Calculations on bis(cyclopentadienyl)ruthenium adsorbed on Mo(110)-(2×1)-O (0.5 ML, threefold hollow sites) (1.12 nm² cell) with transition-state theory on rev-vdW-DF2//r²SCAN+rVV10 (remark: not checked against measurements) yield an Arrhenius activation energy for molecular desorption (250 °C) of 0.56 eV, a log10 of the molecular desorption rate constant in s⁻¹ at 150 °C of 9.5, a log10 of the molecular desorption rate constant in s⁻¹ at 250 °C of 10.8, a log10 of the molecular desorption rate constant in s⁻¹ at 350 °C of 11.7 and a log10 of the molecular desorption rate constant in s⁻¹ at 450 °C of 12.3.

With transition-state theory on HSE06-D3(BJ)//r²SCAN+rVV10, we obtain for tetrakis(dimethylamido)hafnium adsorbed on a full inhibitor layer of 3-hexyne (bound by hexyne + H* → C6H11*; 2.7 per nm²), less one molecule per cell, on model native oxide of W: a-WO3, 4.1 OH nm⁻² (1.46 nm² cell) (remark: not checked against measurements; one patch of a glass that a learned potential made; with estimated vibrations) an Arrhenius activation energy for molecular desorption (250 °C) of 0.94 eV, a log10 of the molecular desorption rate constant in s⁻¹ at 150 °C of 7.9, a log10 of the molecular desorption rate constant in s⁻¹ at 250 °C of 10.0 and a log10 of the molecular desorption rate constant in s⁻¹ at 350 °C of 11.5.

With transition-state theory on optB88-vdW//r²SCAN+rVV10, we obtain for tricarbonyl(trimethylenemethane)ruthenium adsorbed on a full inhibitor layer of bis(dimethylamino)dimethylsilane (bound by SiMe2(NMe2)2 → SiC4H12N* + C2H6N*; 1.3 per nm²), less one molecule per cell, on clean TiSi2(001) with the C54 structure (1.57 nm² cell) (remark: not checked against measurements; the adsorbed molecule has taken so much charge that it has all but reacted; the slab has a lower form; with estimated vibrations) an Arrhenius activation energy for molecular desorption (250 °C) of 2.84 eV, a log10 of the molecular desorption rate constant in s⁻¹ at 150 °C of -14.6, a log10 of the molecular desorption rate constant in s⁻¹ at 250 °C of -8.1 and a log10 of the molecular desorption rate constant in s⁻¹ at 350 °C of -3.7.

With transition-state theory on rev-vdW-DF2//r²SCAN+rVV10, we obtain for bis(ethylcyclopentadienyl)ruthenium adsorbed on a full inhibitor layer of (dimethylamino)trimethylsilane (bound by SiMe3(NMe2) → SiC3H9* + C2H6N*; 1.2 per nm²), less one molecule per cell, on W(110)-(2×1)-O (0.5 ML, threefold hollow sites) (1.70 nm² cell) (remark: not checked against measurements; with estimated vibrations) an Arrhenius activation energy for molecular desorption (250 °C) of 0.89 eV, a log10 of the molecular desorption rate constant in s⁻¹ at 150 °C of 7.6, a log10 of the molecular desorption rate constant in s⁻¹ at 250 °C of 9.6 and a log10 of the molecular desorption rate constant in s⁻¹ at 350 °C of 11.0.

Calculations on bis(hexafluoroacetylacetonato)copper adsorbed on a full inhibitor layer of (dimethylamino)trimethylsilane (bound by SiMe3(NMe2) → SiC5H14N* + ½ H2; 1.9 per nm²) on bare Ru(0001) (1.57 nm² cell) with transition-state theory on rev-vdW-DF2//r²SCAN+rVV10 (remark: not checked against measurements; the adsorbed precursor is ionized, so this holds only at about one per cell; with estimated vibrations) yield an Arrhenius activation energy for molecular desorption (250 °C) of 1.10 eV, a log10 of the molecular desorption rate constant in s⁻¹ at 150 °C of 5.7, a log10 of the molecular desorption rate constant in s⁻¹ at 250 °C of 8.2 and a log10 of the molecular desorption rate constant in s⁻¹ at 350 °C of 9.9.

Calculations on Mo(CO)6 adsorbed on a full inhibitor layer of 2,2,6,6-tetramethyl-3,5-heptanedione (enol) (bound by Hthd → C11H19O2* + ½ H2; 1.7 per nm²) on clean TiN(100) (1.78 nm² cell) with transition-state theory on r²SCAN+rVV10 (remark: not checked against measurements; its electronic state is in doubt; with estimated vibrations) yield an Arrhenius activation energy for molecular desorption (250 °C) of 0.39 eV, a log10(A_des / s⁻¹) for molecular desorption at 250 °C of 16.4, a log10 of the molecular desorption rate constant in s⁻¹ at 150 °C of 11.7 and a log10 of the molecular desorption rate constant in s⁻¹ at 250 °C of 12.7.

Calculations on bis(cyclopentadienyl)ruthenium adsorbed on (2×1)-reconstructed Si(100) with each dimer capped by one NH2 and one H (NH2 groups all on the same side of the row) (1.18 nm² cell) with transition-state theory on ωB97M-V//r²SCAN+rVV10 (remark: not checked against measurements) yield an Arrhenius activation energy for molecular desorption (250 °C) of 0.63 eV, a log10 of the molecular desorption rate constant in s⁻¹ at 150 °C of 9.0, a log10 of the molecular desorption rate constant in s⁻¹ at 250 °C of 10.4, a log10 of the molecular desorption rate constant in s⁻¹ at 350 °C of 11.4 and a log10 of the molecular desorption rate constant in s⁻¹ at 450 °C of 12.0.

With transition-state theory on rev-vdW-DF2//r²SCAN+rVV10, we obtain for tris(cyclopentadienyl)lanthanum adsorbed on a full inhibitor layer of aniline (bound by aniline + OH* → C6H6N* + H2O; 4.2 per nm²), less one molecule per cell, on a-HfO2 (6.7 OH/nm²) (1.19 nm² cell) (remark: not checked against measurements; one patch of a glass that a learned potential made; with estimated vibrations) an Arrhenius activation energy for molecular desorption (250 °C) of 0.89 eV, a log10 of the molecular desorption rate constant in s⁻¹ at 150 °C of 9.2, a log10 of the molecular desorption rate constant in s⁻¹ at 250 °C of 11.2 and a log10 of the molecular desorption rate constant in s⁻¹ at 350 °C of 12.6.

With transition-state theory on r²SCAN+rVV10, we obtain for bis(cyclopentadienyl)ruthenium adsorbed on amorphous SiO2 with 4.1 Si-CH3 per nm² (1.45 nm² cell) (remark: not checked against measurements; one patch of a glass that a learned potential made; the slab may have a lower form) an Arrhenius activation energy for molecular desorption (250 °C) of 0.43 eV, a log10(A_des / s⁻¹) for molecular desorption at 250 °C of 16.2, a log10 of the molecular desorption rate constant in s⁻¹ at 150 °C of 11.1, a log10 of the molecular desorption rate constant in s⁻¹ at 250 °C of 12.1 and a log10 of the molecular desorption rate constant in s⁻¹ at 350 °C of 12.7.

With transition-state theory on HSE06-D3(BJ)//r²SCAN+rVV10, we obtain for tricarbonyl(trimethylenemethane)ruthenium adsorbed on a full inhibitor layer of pyridine (bound by pyridine → C5H4N* + H*; 2.0 per nm²), less one molecule per cell, on amorphous MoO3 with 4.1 × 10¹⁴ OH/cm² (model of Mo native oxide) (1.46 nm² cell) (remark: not checked against measurements; one patch of a glass that a learned potential made; with estimated vibrations) an Arrhenius activation energy for molecular desorption (250 °C) of 0.68 eV, a log10 of the molecular desorption rate constant in s⁻¹ at 150 °C of 9.5, a log10 of the molecular desorption rate constant in s⁻¹ at 250 °C of 11.1 and a log10 of the molecular desorption rate constant in s⁻¹ at 350 °C of 12.1.

Calculations on bis(cyclopentadienyl)ruthenium adsorbed on clean (010) surface of orthorhombic NiSi (Pnma, b < a and b < c) (1.13 nm² cell) with transition-state theory on optB88-vdW//r²SCAN+rVV10 (remark: not checked against measurements; the adsorbed molecule has a nearly broken bond; the slab has a lower form) yield an Arrhenius activation energy for molecular desorption (250 °C) of 1.97 eV, a log10 of the molecular desorption rate constant in s⁻¹ at 150 °C of -6.2, a log10 of the molecular desorption rate constant in s⁻¹ at 250 °C of -1.7, a log10 of the molecular desorption rate constant in s⁻¹ at 350 °C of 1.3 and a log10 of the molecular desorption rate constant in s⁻¹ at 450 °C of 3.5.

Calculations on bis(ethylbenzene)molybdenum adsorbed on a-Al2O3 surface covered with fluorine at 7.2 atoms/nm² (2.22 nm² cell) with transition-state theory on optB88-vdW//r²SCAN+rVV10 (remark: not checked against measurements; a structure isn't fully relaxed; one patch of a glass that a learned potential made; the slab has a lower form) yield an Arrhenius activation energy for molecular desorption (250 °C) of 1.30 eV, a log10 of the molecular desorption rate constant in s⁻¹ at 150 °C of 2.8, a log10 of the molecular desorption rate constant in s⁻¹ at 250 °C of 5.8, a log10 of the molecular desorption rate constant in s⁻¹ at 350 °C of 7.8 and a log10 of the molecular desorption rate constant in s⁻¹ at 450 °C of 9.2.

With transition-state theory on rev-vdW-DF2//r²SCAN+rVV10, we obtain for bis(ethylcyclopentadienyl)ruthenium adsorbed on a full inhibitor layer of butanethiol (bound by BuSH + OH* → C4H9S* + H2O; 3.8 per nm²), less one molecule per cell, on model Ru native oxide: disordered RuO2 overlayer on Ru(0001), 3.8 OH per nm² (1.57 nm² cell) (remark: not checked against measurements; its electronic state is in doubt; one patch of a glass that a learned potential made; the reference layer relaxed to a lower form; with estimated vibrations) an Arrhenius activation energy for molecular desorption (250 °C) of 0.71 eV, a log10 of the molecular desorption rate constant in s⁻¹ at 150 °C of 9.8, a log10 of the molecular desorption rate constant in s⁻¹ at 250 °C of 11.4 and a log10 of the molecular desorption rate constant in s⁻¹ at 350 °C of 12.5.

With transition-state theory on ωB97M-V//r²SCAN+rVV10, we obtain for bis(cyclopentadienyl)ruthenium adsorbed on (0001)-oriented β-Si3N4 surface exposing 6.0 Si-H sites/nm² and 6.0 NH sites/nm² (1.50 nm² cell) (remark: not checked against measurements) an Arrhenius activation energy for molecular desorption (250 °C) of 0.64 eV, a log10 of the molecular desorption rate constant in s⁻¹ at 150 °C of 9.0, a log10 of the molecular desorption rate constant in s⁻¹ at 250 °C of 10.5, a log10 of the molecular desorption rate constant in s⁻¹ at 350 °C of 11.5 and a log10 of the molecular desorption rate constant in s⁻¹ at 450 °C of 12.2.

Calculations on tricarbonyl(cycloheptatriene)molybdenum adsorbed on hydroxylated m-ZrO2(-111) with 4.5 bridging OH/nm² (1.33 nm² cell) with transition-state theory on rev-vdW-DF2//r²SCAN+rVV10 (remark: not checked against measurements; a lower, reacted state exists; includes a rearrangement of the surface) yield an Arrhenius activation energy for molecular desorption (250 °C) of 0.75 eV, a log10 of the molecular desorption rate constant in s⁻¹ at 150 °C of 9.6, a log10 of the molecular desorption rate constant in s⁻¹ at 250 °C of 11.3 and a log10 of the molecular desorption rate constant in s⁻¹ at 350 °C of 12.5.

Calculations on (1-ethyl-1,4-cyclohexadiene)(ethylbenzene)ruthenium adsorbed on bare copper(111) (1.48 nm² cell) with transition-state theory on optB88-vdW//r²SCAN+rVV10 (remark: not checked against measurements) yield an Arrhenius activation energy for molecular desorption (250 °C) of 1.06 eV, a log10 of the molecular desorption rate constant in s⁻¹ at 150 °C of 5.1, a log10 of the molecular desorption rate constant in s⁻¹ at 250 °C of 7.5, a log10 of the molecular desorption rate constant in s⁻¹ at 350 °C of 9.1 and a log10 of the molecular desorption rate constant in s⁻¹ at 450 °C of 10.3.